| Formula | Symmetry | Case | Method | Formation energy [eV atom⁻¹] |
|---|---|---|---|---|
| Pd$_2$Sn | No. 139 | nonmagnetic calculation | r2SCAN meta-GGA | -0.42 |